{"compound": "Al(CH3)3 on Si(111) with every top-layer Si atom capped by one F", "system": "molecular adsorption, coverage 0.87 nm⁻²", "method": "r2SCAN+rVV10", "remark": "an idealized termination", "Bader net charge on the adsorbed molecule or its fragments [e]": 0.05, "ΔE_vac on adsorption [eV]": 0.25}
{"compound": "the reaction Ti(CH3CH(CH2)CH3)Cl3* + H* → TiCl3* + CH3CH(CH3)CH3* on Al-terminated Al3Ti(110)", "method": "r2SCAN+rVV10//rev-vdW-DF2", "remark": "the same calculation in rev-vdW-DF2 missed its lab check", "E_TS − E_IS, with the reactants adsorbed separately as the initial state [eV]": 0.81}